First-principles data

Ta(N(CH3)2)5(NH3) adsorbed on N-terminated ε-TaN(10-11); rev-vdW-DF2 (remark: some starts fell apart, so it may be short-lived); shortest bond from adsorbate Ta to surface N: 2.34 Å; shortest bond from adsorbate Ta to surface Ta: 3.41 Å; shortest bond from adsorbate N to surface Ta: 2.20 Å; shortest bond from adsorbate C to surface Ta: 2.61 Å; shortest bond from adsorbate H to surface Ta: 2.05 Å; longest Ta-N bond length within the adsorbate: 2.43 Å